With GW (G₀W₀@PBE), we obtain for Li4SrSe2I2 (P4/mmm, no. 123) (shear strain of +4.5% between the [001] and [100] directions) a computed electronic band gap of 3.84 eV.
With DFT (PBEsol), we obtain for GeSi5N8 (Pm) (+2.25% shear strain between [001] and [010]) a hole effective mass m_h* harmonically averaged over directions of 1.027 m_e.